First-principles data

We ran r²SCAN+U on SrNiTeO6 (space group P312, trigonal) (at 600 K) and found that its v_median of heat carriers along the axis of largest κ is 2.4 km s⁻¹ and its median τph (heat carriers, highest-κ direction) is 5.1 ps. We ran DFT (r2SCAN) on K3Eu(PO4)2 (space group P21/m, monoclinic) and found that its upper limit of the phonon spectrum is 1120 1/cm, its highest zone-center longitudinal optical phonon frequency is 1120 1/cm, its average phonon frequency is 398 1/cm, its Debye temperature ΘD based on the mean phonon frequency ⟨ω⟩ is 764 K, its max. phononic bandgap width is 327 1/cm and its E_ZPE is 74.0 meV per atom. When C8H12MnN2O4S (space group Pmc21) is calculated with r²SCAN+rVV10 (remark: without LO-TO splitting), the highest phonon wavenumber at q = 0 (without LO–TO splitting) is 3505 1/cm. When Ag6AlF12 (silver aluminum fluoride) (space group R-3, rhombohedral) is calculated with DFT (r2SCAN), the cell volume per atom is 13.9 Å³ per atom.